r2SCAN predicts that Pb2Hg3SeTe4 [Imm2] has a V/N of 36.9 Å³/atom. PBEsol predicts that IrAgCuAl9 [P4mm] (biaxially strained by +1.5% in the (001) plane) has a V/N of 15.4 Å³/atom. PBE predicts that ordered Ba0.5Ca0.5ZrO3 [P4/mmm] (at a pressure of 6 GPa) has a V/N of 14.1 Å³/atom. PBEsol gives Na4AgAlSn2 [C2/m] a V/N of 26.0 Å³/atom. PBEsol gives Ti2Ru4RhAl3 [P4mm] (biaxially strained by -0.75% in the (110) plane) a V/N of 13.5 Å³/atom. PBEsol predicts that Sr2HfTiO6 [P4/mmm] has a V/N of 12.9 Å³/atom. PBE gives InGaAl2O6 [Cm] (-3% uniaxial strain along [100]) a V/N of 10.8 Å³/atom. PW91 predicts that VTaO4 [Cmmm] (at a pressure of 15 GPa) has a V/N of 10.6 Å³/atom. PBE gives Ba3TaTi2O9 [P4/mmm] (-1% uniaxial strain along [110]) a V/N of 13.5 Å³/atom. PBE+D3(BJ) predicts that ZnSnO2 [P4mm] (at 1 GPa) has a V/N of 16.0 Å³/atom. MACE-MPA-0 (machine-learned potential) gives Hf2SnSe6 [Immm] a V/N of 24.0 Å³/atom. PET-OMAD-S (machine-learned potential) gives K3BiNb2O9 [P4mm] (biaxially strained by +2.4% in the (001) plane) a V/N of 13.9 Å³/atom. PET-OMAD-S (machine-learned potential) gives ordered Sn0.2Ge0.8Se0.2Te0.8 [Cm] (biaxially strained by -2% in the (010) plane) a V/N of 25.5 Å³/atom. PET-MAD-S 1.6 (machine-learned potential) gives ordered CdS0.8Se0.2 [R3m] a V/N of 26.0 Å³/atom. PBE+U predicts that NaYVO4 [Pbcm] has a V/N of 12.6 Å³/atom. PBEsol predicts that Mg2Cd4ZnSe7 [R3m] has a V/N of 26.8 Å³/atom.